DFT results

Ag4MgBeSi2Se8 (space group #81), donors: 10, acceptors: 10, bias: 0.3; HSE06 with spin-orbit coupling; calculated excess of its least direct gap over that gap 0.03 eV; density-of-states mass of the n side's electrons 0.21 mₑ
KDyTe2 (space group #166); DFT-HSE06 (remark: 4f levels left out); calculated band gap 1.91 eV
Hf3Ti2BeSb3 (space group #193), spin-paired calculation; r²SCAN+rVV10; density 10.07 g/cm³; cohesive energy 5.32 eV/atom; states at Fermi level 0.347 per eV per atom
BeTiGeO5 (space group #62); DFT-r2SCAN; volume 9.8 Å³/atom